DFT results

## monoclinic CdZnAl2In2O8 in Cm, No. 8
Hartree-Fock results
remark: doubtful: this method may have relaxed the cell to another structure than the given one
Hill-averaged shear modulus GH: 62.30 GPa
E_Hill: 164.6 GPa
ω_max(Γ) of the simulation cell: 824.1 cm^-1
energy relative to the composition-weighted average of CdZnIn4O8 and CdZnAl4O8 in their R3m forms: 68.90 meV per atom

## tetragonal Au2In in I4/mcm, No. 140
SevenNet-0 (machine-learned potential) results
Hill-averaged shear modulus GH: 13.42 GPa
E_Hill: 38.13 GPa
elastic stiffness c11: 118.2 GPa
elastic stiffness c12: 96.01 GPa
elastic stiffness c13: 62.24 GPa
elastic stiffness c33: 82.52 GPa

## monoclinic InScAlN3 in C2/m, No. 12
PBEsol results
Hill-averaged shear modulus GH: 130.2 GPa
E_Hill: 323.3 GPa
ω_max(Γ) of the simulation cell: 653.5 cm^-1
Voigt-Reuss-Hill Poisson ratio ν_VRH: 0.241
polycrystalline longitudinal sound velocity: 8.037 km/s
transverse wave speed cT in a polycrystalline solid: 4.692 km/s

## rocksalt rubidium hydride
r²SCAN results
Hill-averaged shear modulus GH: 8.73 GPa
E_Hill: 21.13 GPa
elastic stiffness c11: 28.04 GPa
elastic stiffness c12: 4.21 GPa
elastic stiffness c44: 7.07 GPa
ω_max(Γ) of the simulation cell: 587.9 cm^-1